Calculated properties

* elpasolite Cs2NaYBr6 (Fm-3m): GGA-PBE heat of formation -1.86 eV atom⁻¹
* SiC (R-3): GGA-PBE theoretical E_gap 2.28 eV; vs observed: SiC (α (hexagonal), P63mc): band gap 3.0 eV
* cubic BiGdRa₂O₆ (Fm-3m, no. 225): r²SCAN volumetric mass density 9.09 g/cc, ΔE vs. competing phases -117 meV/atom, E_coh per atom 5.21 eV atom⁻¹
* orthorhombic K₂Rb₂OF₂ (Cmmm, no. 65): HSE theoretical direct band gap 2.32 eV